Simulation summary

compound & space group & case & theory & remark & reciprocal of the direction-averaged inverse hole effective mass [m_e] \\
\hline
Ca4Al6O13 & I-43m & -3% biaxial strain in the (001) plane & DFT-PBE & doubtful & 5.259 \\